First-principles data

With r²SCAN+U, we obtain for monoclinic As<sub>4</sub>Co<sub>3</sub>O<sub>16</sub>Zn<sub>3</sub> [P2<sub>1</sub>/c, monoclinic] a calculated least direct gap of 2.76 eV. Calculations on GeO [P212121] with r2SCAN meta-GGA yield an energy of formation of -1.17 eV per atom. In the lab, GeO (phase not stated) shows a formation enthalpy of -261.9 kJ/mol (298.15 K, brown form).